When Mn2As2O7 in P-31m is calculated with r2SCAN, the ΔEf is -1.59 eV atom⁻¹.
When CaY2Be3Si3 in P-62m is calculated with r2SCAN, the ΔEf is -0.59 eV atom⁻¹.
When OsIr2PtSi4 in Pm (without spin polarization) is calculated with r2SCAN, the ΔEf is -0.65 eV atom⁻¹.
When Ni2FeSbO6 in R-3 is calculated with r2SCAN+U, the ΔEf is -1.51 eV atom⁻¹.
When CaMgSiH in Pnma is calculated with r2SCAN, the ΔEf is -0.29 eV atom⁻¹.
When KLi2P in Pmmn is calculated with r2SCAN, the ΔEf is -0.66 eV atom⁻¹.
When AsCl7 in P2_1/m is calculated with r2SCAN+D4, the ΔEf is -0.49 eV atom⁻¹.
When MnFeCo3 in R3m is calculated with r2SCAN, the ΔEf is -0.14 eV atom⁻¹.
We ran r2SCAN on Ir4PtB2 in P-3m1 and found that its ΔEf is -0.15 eV atom⁻¹.
When Ag2Ba2Se3 in R-3m is calculated with PBE, the ΔEf is -1.17 eV atom⁻¹.
We ran r2SCAN on ZnSiAs2 in P-4m2 and found that its ΔEf is -0.23 eV atom⁻¹. As measured, ZnSiAs2 (I-42d) has a formation enthalpy of -92.9 kJ/mol, or -0.241 eV/atom.
When FeNiPd in Imm2 is calculated with r2SCAN, the ΔEf is -0.09 eV atom⁻¹.
We ran PBE on H2O in Cmc21 and found that its ΔEf is -1.05 eV atom⁻¹. Experimentally, H2O (ice I (hexagonal), P63/mmc) has a formation enthalpy of -292.72 kJ/mol (273 K).
We ran r2SCAN on SrLaTiMoO6 in P-1 and found that its ΔEf is -3.14 eV atom⁻¹.
When TiNi3 in P6_3/mmc (without spin polarization) is calculated with r2SCAN, the ΔEf is -0.45 eV atom⁻¹. Experimentally, TiNi3 (hexagonal, P63/mmc) has a formation enthalpy of -139.3 kJ/mol (298 K).
When LiBF4 in R3 is calculated with r2SCAN, the ΔEf is -3.15 eV atom⁻¹. As measured, LiBF4 (orthorhombic) has a formation enthalpy of -1876 kJ/mol (298.15 K).